Simulation summary

Compound & Space group & System & Method & Remark & Result \\
\hline
monoclinic HfO2 & P21/c & As on O's site, charge 0, spin 1/2, on the O site with 3 Hf at a mean 2.08 Å, about C1 symmetry, nucleus: O with 3 Hf at 2.07 to 2.21 Å, 2.59 Å from the atom with the most spin & PBEsol on HSE06 geometries & this charge is never the stable one; the sign means little, as η is near 1 & CQ(¹⁷O) -1.19 MHz \\
α-Al2O3 & R-3c & Zn on Al's site, charge 0, spin 1/2, about C1 symmetry, nucleus: O with 3 Al at 1.83 to 1.92 Å and 1 Zn at 1.94 Å, 2.71 Å from the atom with the most spin & r2SCAN on HSE06 geometries & - & CQ(¹⁷O) 2.49 MHz; Voronoi spin population of the atom 0.061 electrons \\
quartz (SiO₂) & P3₂21 & Ag_Si, charge 0, spin 1/2, about C2 symmetry, nucleus: O with 2 Si at 1.61 Å, 2.57 Å from the atom with the most spin, mean of 2 alike & r2SCAN on HSE06 geometries & HSE06, which gave the structure, may spread the hole too far & CQ(¹⁷O) -5.12 MHz; Voronoi spin population of the atom 0.021 electrons \\
InGaZnO4 & P2/m & Hf on In's site next to interstitial O, Ga and Zn ordered in rows, charge +2, spin 1/2, on the In site with 6 O at a mean 2.19 Å, about Cs symmetry, nucleus: O with 1 O at 1.32 Å and 2 In at 2.26 to 2.27 Å, part of the defect, 1.32 Å from the atom with the most spin & r2SCAN on HSE06 geometries & - & CQ(¹⁷O) 15.0 MHz; Voronoi spin population of the atom 0.366 electrons \\